- Li2Zn2In3P5 (space group I-4m2), wavelength: 10600: crystal optics for second-harmonic generation (r2SCAN+rVV10's bands, shifted to HSE06's gap) birefringence at 10600 nm 0.033, shortest phase-matched second-harmonic wavelength 1785 nm